Computed values

cubic K2SeBr6 (potassium hexabromoselenate(IV)) (space group Fm-3m), +2.25% biaxial strain in the (001) plane, other dimensions held | GGA-PBEsol | total energy per atom referenced to zero strain 2.688 meV per atom | mean in-plane stress σ∥ (positive = tensile) 0.636 GPa
La2NiSiO6 (space group P4/mmm) | GGA-PBE | lattice constant a 3.786 Å | lattice parameter c 7.804 Å | density 6.837 g/cm³ | average nearest-neighbour interatomic distance 1.990 Å